Relaxed structures from a DFT study of the reaction AlH(CH3)2* → AlH(CH3)* + CH3* on Al/Ir-terminated IrAl(110) precovered with 2.9 PF3 per nm²

They can include metastable forms and reference structures, such as a clean host or a free molecule. Learned potentials proposed many of the starting structures, and made any amorphous part.

A slab (Al32F9Ir32P3), relaxed in rev-vdW-DF2 with the first 32 atoms held:
76
Lattice="10.4141 0 0 -3.4714 9.8185 0 0 0 25" pbc="T T F"
Ir 0.868 1.227 6
Al 3.471 1.227 6
Ir 6.075 1.227 6
Al 8.678 1.227 6
Al 0 3.682 6
Ir 2.603 3.682 6
Al 5.207 3.682 6
Ir 7.81 3.682 6
Ir -0.868 6.136 6
Al 1.736 6.136 6
Ir 4.339 6.136 6
Al 6.943 6.136 6
Al -1.736 8.591 6
Ir 0.868 8.591 6
Al 3.471 8.591 6
Ir 6.075 8.591 6
Al 0 0 8.126
Ir 2.603 0 8.126
Al 5.207 0 8.126
Ir 7.81 0 8.126
Ir -0.868 2.455 8.126
Al 1.736 2.455 8.126
Ir 4.339 2.455 8.126
Al 6.943 2.455 8.126
Al -1.736 4.909 8.126
Ir 0.868 4.909 8.126
Al 3.471 4.909 8.126
Ir 6.075 4.909 8.126
Ir -2.603 7.364 8.126
Al 0 7.364 8.126
Ir 2.603 7.364 8.126
Al 5.207 7.364 8.126
Ir 6.07 1.226 10.19
Ir 0.811 1.267 10.235
Ir 2.552 3.716 10.236
Ir -0.817 6.104 10.237
Ir 4.396 6.1 10.229
Ir 0.87 8.592 10.19
Al 3.471 8.586 10.235
Ir 6.077 8.589 10.193
Al 3.458 1.227 10.251
Al 8.658 1.213 10.278
Al -0.009 3.684 10.31
Al 5.196 3.659 10.279
Ir 7.811 3.679 10.272
Al 6.968 6.144 10.28
Al 1.757 6.16 10.278
Al -1.729 8.598 10.252
Ir 2.599 0.016 12.264
Ir 4.301 2.418 12.268
Ir -2.57 7.379 12.269
Ir 2.652 7.409 12.255
Ir 4.293 9.775 12.26
Al 6.873 2.387 12.424
Al -1.72 4.937 12.435
Al 3.493 4.908 12.388
Al 6.958 9.763 12.433
Al 1.748 2.43 12.481
Ir 9.509 2.407 12.517
Ir 6.093 4.896 12.501
Ir 0.898 4.965 12.526
Al 0.013 7.449 12.453
Al 5.229 7.399 12.475
Al 1.711 9.81 12.596
P 9.411 2.045 14.665
P 5.985 4.99 14.671
P 1.097 5.263 14.678
F 9.075 0.606 15.222
F 1.477 6.679 15.26
F 4.931 5.949 15.363
F 0.288 2.278 15.545
F 5.635 3.696 15.494
F 2.159 4.43 15.497
F 7.238 5.462 15.499
F 8.391 2.833 15.575
F -0.148 5.01 15.614
